Calculated properties

With r2SCAN meta-GGA, we obtain for a neutral titanium vacancy in YTi2Rh2 in I4/mmm, tetragonal (25-atom cell) a density of states within about 0.4 eV of the Fermi level of 0.888 states/eV per atom.
Calculations on a neutral He interstitial in Nb2AlSb3 in P-4m2 (24-atom cell) with OFR2 yield a density of states within about 0.4 eV of the Fermi level of 0.272 states/eV per atom.